Computed values

Ge4Si3C [P3m1], Sn substituting for Ge (site 3 of 4), 1 in 16
functional: AM05
density of states within about 0.4 eV of the Fermi level: 0.128 states/eV per atom

RuMoV2 [No. 225], neutral molybdenum vacancy (Vac_{Mo}), 32-atom simulation cell
functional: PBEsol
density of states within about 0.4 eV of the Fermi level: 0.642 states/eV per atom

RuTiSi [No. 62]
functional: r2SCAN
density of states within about 0.4 eV of the Fermi level: 0.473 states/eV per atom

L12 Zn3Ti, neutral zinc vacancy (V_{Zn}), 32-atom simulation cell
functional: PBEsol
remark: doubtful: the average over energy may be far from the value at the Fermi level itself, and can even change the other way
density of states within about 0.4 eV of the Fermi level: 0.746 states/eV per atom

Rh6LuLaB4 [No. 191]
functional: r2SCAN
density of states within about 0.4 eV of the Fermi level: 0.350 states/eV per atom
energy of mixing from LaRh3B2 and LuRh3B2 in the P6/mmm structure: 9.936 meV/atom

CuMg [No. 99]
functional: PBEsol
density of states within about 0.4 eV of the Fermi level: 0.313 states/eV per atom

PbSnGe2 [No. 25], indium replacing tin (In_{Sn}), doped with 25% indium
functional: r2SCAN
density of states within about 0.4 eV of the Fermi level: 0.201 states/eV per atom

FeCo2Si [No. 225], aluminum replacing silicon (Al_{Si}), on 1 of 8 sublattice sites
functional: PBE
remark: doubtful
density of states within about 0.4 eV of the Fermi level: 0.660 states/eV per atom
spin polarisation near the Fermi level: -40.42 %

Ti5RuAl10 [P4mm]
functional: r2SCAN
density of states within about 0.4 eV of the Fermi level: 0.487 states/eV per atom

Al4Cu2CoIr [No. 35]
functional: optB88-vdW
density of states within about 0.4 eV of the Fermi level: 0.103 states/eV per atom

HfWS2Te2 [No. 187], phosphorus replacing tellurium (P_{Te}), on 1 of 8 sublattice sites
functional: PBE+D3(BJ)
density of states within about 0.4 eV of the Fermi level: 0.404 states/eV per atom

LaPtSi3 [Fmm2]
functional: r2SCAN
density of states within about 0.4 eV of the Fermi level: 0.277 states/eV per atom

Mo4Se3Te5 [No. 6]
functional: LDA
density of states within about 0.4 eV of the Fermi level: 0.326 states/eV per atom

TiTaNbC3 [I4mm], neutral Ti vacancy, 30-atom cell
functional: r2SCAN
density of states within about 0.4 eV of the Fermi level: 0.256 states/eV per atom

W2GeSi3 [No. 6], neutral silicon antisite on the tungsten site (Si_{W}) (next to 2 Ge and 8 Si), 24-atom simulation cell
functional: LDA
density of states within about 0.4 eV of the Fermi level: 0.303 states/eV per atom

VTa2N3 [No. 174], biaxially strained by -2.25% in the (0001) plane
functional: PBE
remark: doubtful
density of states within about 0.4 eV of the Fermi level: 0.210 states/eV per atom